First-principles data

PBEsol on HSE06 geometries run on SiO2 on Si(111), Si dangling bond (backed by three Si, a centre of the Pb family) (charge +1; 1.5 Å into the Si from the interface; nearest its centre are Si at 0.0 Å, Si at 2.3 Å and Si at 2.3 Å) in a stack (remark: atoms' shifts narrowly missed their lab check; one small model of the interface) finished: average initial-state O 1s BE shift due to the defect for 2 atoms 3.8 Å from its center = 0.33 eV, average initial-state Si 2p BE shift due to the defect for 3 atoms 3.9 Å from its center = 0.37 eV, average initial-state Si 2p BE shift due to the defect for 2 atoms 4.0 Å from its center = 0.34 eV, defect-induced initial-state Si 2p CLS of a single atom at 4.1 Å from the centre of the defect = 0.30 eV
RPBE//rev-vdW-DF2 run on *MoBr4 → *MoBr3 + *Br on Mo(110) predosed with hydrogen to 10.7 atoms nm⁻², lateral cell area: 1.12 nm² (remark: the clean surface's value is doubtful) finished: E_TS(covered) − E_TS(clean), both relative to the gas phase = 1.91 eV
DD-PBE0 on HSE06 geometries run on monoclinic ZrO2 in P21/c, Ru on Zr's site, charge -3, spin 1/2, about C1 symmetry, nucleus: Ru with 4 O at 1.98 to 2.13 Å and 2 Zr at 2.68 to 2.79 Å, part of the defect and with the most spin (remark: this charge is never the stable one) finished: site spin magnetisation (Voronoi-cell integration) = 0.920 electrons
PBEsol on HSE06 geometries run on monoclinic HfO2 in P21/c, Hg on Hf's site, charge -1, spin 1/2, about C1 symmetry, nucleus: Hg with 6 O at 2.12 to 2.40 Å, part of the defect, 2.21 Å from the atom with the most spin (remark: the isotropic part lacks core polarization) finished: Fermi contact hyperfine coupling of ¹⁹⁹Hg = -703 MHz, anisotropic ¹⁹⁹Hg hyperfine constant b (A∥ = a + 2b) = -117 MHz
r2SCAN with a full core hole run on a-In–Ga–Zn–O with cation ratio In:Ga:Zn = 1:4:1, O atom (neighbours Ga at 1.79 Å (which has 4 O), Ga at 1.84 Å (5 O), Ga at 2.08 Å (6 O)), quenched, defect-free, sample ID 1, 1 eV broadening applied, energy calibrant: measured ZnO peak (remark: not checked against measurements; a learned potential made the glass) finished: X-ray absorption cross-section σ at O K-edge peak 1 of 2 = 1.03 Mb, peak absorption cross section at the oxygen K edge (2nd peak out of 2) = 1.05 Mb
r²SCAN run on amorphous In-Ga-Zn oxide (In:Ga:Zn = 5:1:6), O atom (bonded to 2 In and 2 Zn; to 3 In and 1 Zn without the defect; 3.18 Å from the defect) at an O vacancy holding one H (charge -1; as H on metal; the missing O was bonded to 4 Zn; nearest metals Zn at 1.8 Å, Zn at 1.9 Å, Zn at 2.1 Å, Zn at 2.1 Å and Ga at 3.5 Å) (remark: not checked against measurements; a learned potential made the glass; it may ionize in a larger cell; metals trap two of the electrons, and in HSE06 such forms are almost never as stable as charge +1; without the cell's charged background, about 0.2 eV higher per unit of positive charge; with the core hole its sign may differ) finished: initial-state O 1s core-level binding energy shift relative to the O average in the defect-free film = -0.09 eV, defect-induced initial-state shift in the O 1s binding energy of the same atom = 0.28 eV
optB88-vdW//rev-vdW-DF2 run on the reaction Ir(acac)* → Ir* + acac* on Ir(100), acac: acetylacetonate (remark: this method puts whole depositions too far uphill) finished: reaction energy with each species adsorbed separately = 0.08 eV
r2SCAN+rVV10 run on F-substituted rutile SnO2(110) (initially bare, 7.0 O/nm² replaced, 2 F per O), A = 1.29 nm² per surface cell (remark: a rebuilt layer, which a real surface needn't reach; from a provisional projection; sensitive to the slab's thickness) finished: mean ICOHP of the intact Sn–O back bonds before modification, for surface Sn bonded to 2 F of the added atoms = -4.45 eV, bond-averaged ICOHP for intact back bonds from surface Sn with 2 added F to neighboring O, after modification = -4.88 eV
RPBE//rev-vdW-DF2 run on CHCCHCHCCH/Rh(100) (remark: the same calculation in rev-vdW-DF2 missed its lab check on binding energies) finished: G_ads (harmonic), 10 Pa, 200 °C = -3.14 eV, G_ads (harmonic), 10 Pa, 300 °C = -2.80 eV, G_ads (harmonic), 10 Pa, 400 °C = -2.46 eV
DD-r2SCAN run on α-quartz silicon(IV) oxide in P3221, Mg at the Si position neighboring an O-site vacancy, total magnetic moment 1 μB for q = -1 and 0 μB for q = -2, metastable configuration at q = -2 (remark: such values missed their lab check) finished: Franck–Condon relaxation energy in charge state -1 after a vertical transition from charge state -2 = 1.79 eV, Huang–Rhys factor S for relaxation in charge state -1 from the geometry of charge state -2 = 46, effective phonon frequency ħΩ for charge state -1 in the -1/-2 configuration coordinate diagram = 33 meV, Franck–Condon relaxation energy in charge state -2 after a vertical transition from charge state -1 = 2.00 eV, Huang–Rhys factor S for relaxation in charge state -2 from the geometry of charge state -1 = 40, effective phonon frequency ħΩ for charge state -2 in the -1/-2 configuration coordinate diagram = 44 meV
HSE run on corundum (aluminum(III) oxide), Zr at the Al position neighboring a H interstitial, charge +1, spin 1/2, about C1 symmetry, nucleus: O with 1 H at 1.59 Å and 4 Al at 1.90 to 2.04 Å, 1.59 Å from the atom with the most spin (remark: this charge is never the stable one) finished: ¹⁷O A-tensor eigenvalue of smallest magnitude = -64.1 MHz, oxygen-17 hyperfine interaction tensor eigenvalue with the middle absolute value = -64.3 MHz, ¹⁷O principal hyperfine coupling constant (largest in magnitude) = -145 MHz, core contribution to the ¹⁷O Fermi contact term = 21.5 MHz
r²SCAN run on one Cl atom replacing one O atom in amorphous In-Ga oxide (In:Ga atomic ratio 1:1), site-averaged (remark: a learned potential made the glass; not checked against measurements; the sites that gave a value needn't be typical) finished: Fermi level, counted upwards from the conduction band minimum, at which the ion takes two electrons and parts into a neutral O vacancy and a distant ion (charge +1) = 0.80 eV